compound	symmetry	functional	remark	computed onset energy in excess of the band gap E_g [eV]	direct absorption onset at α = 10 μm⁻¹ [eV]	absorption coefficient at 589 nm from direct transitions [per μm]	limiting efficiency of a 0.5-micrometre-thick solar cell based on the direct absorption spectrum [%]
LiCuHfSe3	P21/m	r²SCAN shifted to the HSE06 gap	-	0.68	2.61	4.5	16.6
Rb2Mg3GeP4	C222	r²SCAN+rVV10 shifted to the HSE06 gap	-	0.46	2.38	1.1	15.4
Tm2H4S	R-3m	r²SCAN shifted to the HSE06 gap	4f levels left out	0.31	3.12	4.4	17.0
YBi2O4At	P4/mmm	r²SCAN shifted to the HSE06 gap	-	0.65	3.20	3.5	14.4